{"formula": "hexagonal MnAl2Ga", "sg": "P63/mmc", "xc": "PBEsol+DMFT", "calculated energy gap [eV]": 0.00}
{"formula": "ZnHg2TeSe2", "sg": "Cmc21", "xc": "GW (G₀W₀@r²SCAN)", "calculated energy gap [eV]": 0.41}